According to PBE, the (100) caesium lead bromide surface (I4/mcm) (8.3 Å thick) has a calculated band gap of 2.64 eV. At the SevenNet-0+D3(BJ) (machine-learned potential) level, a nanosheet of MgSn3O4 (I4mm) (1 layer thick) shows a cleavage energy of 0.38 J/m2. According to LDA, Y2ScInF12 (I-42m) has a mean electron mass of 0.94 m_e. At the r2SCAN level, a sheet of Mo3WSe6Te2 shows a hole mass (harmonic mean over directions) of 0.582 m_e and an energy of mixing from W2Se3Te and Mo2Se3Te as such sheets of -2.634 meV/atom. At the LDA level, a neutral B interstitial in CoPdTe4 (P2/m) (under -1.6% of biaxial strain in the (001) plane ({10-10} on the underlying hexagonal axes), 24-atom cell) shows a largest shift of a host atom of 1.768 Å. At the PBE level, Pb4SnS2Se3 (R-3m) (remark: doubtful: the gap is so narrow that the bands may be inverted) shows a mean electron mass of 0.12 m_e. At the PBE level, a neutral Si-on-Pd antisite in MnP-type PdSi (Pnma) (32-atom cell, Si-rich) (remark: doubtful: it includes the strain energy of another functional's geometry) shows a defect formation energy of 1.85 eV. According to HSE06, a neutral v_P center (site 1 of 5) in GaB4P5 (Cm) (30-atom supercell) (remark: doubtful) has a net spin moment of the cell of 0.250 μB and a largest spin moment on one atom of 0.180 μB.